First-principles data

We ran DFT (r2SCAN) on MnSc2Se4 (space group C2/m) and found that its mean atoms-in-molecules (AIM) charge on Mn is 1.20 e, its mean atoms-in-molecules (AIM) charge on Sc is 1.79 e and its mean atoms-in-molecules (AIM) charge on Se is -1.20 e.
We ran DFT (r2SCAN) on La₂CoInSn (space group P4/mmm) and found that its mean Bader basin volume V_Bader of La is 24.3 Å^3, its mean Bader basin volume V_Bader of Co is 16.9 Å^3, its mean Bader basin volume V_Bader of In is 26.6 Å^3 and its mean Bader basin volume V_Bader of Sn is 42.9 Å^3.